Computed values

According to PBEsol, Sc3Au2Cu(110) (P4/mmm) (11.7 Å slab) has a surface energy per unit area of 1.32 J/m^2.
According to PBEsol+D3, Ag2ZnIn2S5(010) (Cm) (4.0 Å slab) (remark: doubtful: it includes the strain energy of another functional's geometry) has a surface energy per unit area of 0.57 J/m^2.
According to optPBE-vdW, LaIrAl(010) (Pnma) (6.4 Å slab) has a workfunction of 3.42 eV.
At the PBEsol level, NiAu2 (I4/mmm) shows an average DOS within approximately ±0.4 eV of the Fermi level of 1.176 states/eV per atom.